HSE06 hybrid DFT gives SnAlNaTe₂Se₂ in C2 (remark: doubtful: it includes the strain energy of another functional's geometry) a ΔE_mix vs. I-4 NaAlSnSe₄ and I-4 NaAlSnTe₄ of 0.051 meV per atom.